At the LDA level, rutile TiO2 with 1 Ti replaced by Sn in a supercell of 8 formula units ((110) film at -2% biaxial strain, space group C2/m, the ideal rutile cell's axes a ≤ b, single domain at 0 K and fixed strain) (remark: the same calculation in r2SCAN+rVV10 missed its lab check; undoped rutile TiO2 comes out much too soft) shows a lowest principal static permittivity of 55.0, a middle principal static permittivity of 63.6 and a highest principal static permittivity of 101.

At the PBEsol level, LaLuO3 (perovskite) ((001) film at -1% biaxial strain, space group P21/m, pseudocubic axes a ≤ b, single domain at 0 K and fixed strain) (remark: not checked against measurements) shows a lowest principal static permittivity of 25.3, a middle principal static permittivity of 30.8 and a highest principal static permittivity of 35.1.